Calculated properties

| Compound | Functional | Result |
|---|---|---|
| I4/mmm MoSi2(101) on I-4 BPO4(100) | r2SCAN+rVV10 | minimum distance across the interface d_min 2.78 Å; interfacial dipole energy 0.353 eV |
| V2C(111) (Pbcn)/HfO2(11-1) (P21/c) interface | r2SCAN+rVV10 | minimum distance across the interface d_min 1.81 Å; interfacial dipole energy -0.0414 eV |
| P42/mnm RuO2(101) on R-3 Te4O9(0001) | r2SCAN+rVV10 | minimum distance across the interface d_min 2.48 Å; interfacial dipole energy 0.641 eV |
| Ti8C5(0001) (R-3m)/La2Si2O7(001) (P21/c) interface | r2SCAN+rVV10 | minimum distance across the interface d_min 1.83 Å; interfacial dipole energy 0.979 eV |
| RuO2(100) (P42/mnm)/BaZrO3(100) (Pm-3m) interface | r2SCAN+rVV10 | minimum distance across the interface d_min 2.06 Å; interfacial dipole energy 1.58 eV |
| Al(110) (Fm-3m)/SrHfO3(001) (Pnma) interface, lattice match 3 | r2SCAN+rVV10 | minimum distance across the interface d_min 1.77 Å; interfacial dipole energy 1.18 eV |
| Y4C5(100) (Pbam)/Cs2O(0001) (R-3m) interface | r2SCAN+rVV10 | minimum distance across the interface d_min 3.38 Å; interfacial dipole energy 1.87 eV |
| ZrTe(10-10) (P-6m2)/CdSiAs2(101) (I-42d) interface | r2SCAN+rVV10 | minimum distance across the interface d_min 2.68 Å; interfacial dipole energy 0.334 eV |
| Pd2B(010) (Pnnm)/BaSnO3(100) (Pm-3m) interface | r2SCAN+rVV10 | minimum distance across the interface d_min 2.23 Å; interfacial dipole energy 0.0577 eV |
| P63mc BeO(0001)A on Cmc21 Si2N2O(100), fit 4 | r2SCAN+rVV10 | minimum distance across the interface d_min 1.49 Å |
| Nb3Si2(100) (P4/mbm)/CaO(100) (Fm-3m) interface | r2SCAN+rVV10 | minimum distance across the interface d_min 2.02 Å; interfacial dipole energy 2.10 eV |
| Imm2 Cu2GeTe3(121) on P63/mmc Na3Sb(0001), fit 2 | r2SCAN+rVV10 | minimum distance across the interface d_min 2.66 Å; interfacial dipole energy 2.08 eV |
| P63/mmc Ti(10-11) on Pnma YAlO3(001) | r2SCAN+rVV10 | minimum distance across the interface d_min 2.00 Å; interfacial dipole energy 0.945 eV |
| Cmc21 BaZnF4(010) on F-43m SiC(100) | r2SCAN+rVV10 | minimum distance across the interface d_min 1.67 Å |
| I4/mmm La2BiO2(101) on F-43m CdS(111)A, fit 2 | r2SCAN+rVV10 | minimum distance across the interface d_min 2.27 Å; interfacial dipole energy -3.18 eV |
| TiN(100) (Fm-3m)/TiCoSb(100) (F-43m) interface | r2SCAN+rVV10 | minimum distance across the interface d_min 1.84 Å; interfacial dipole energy -0.876 eV |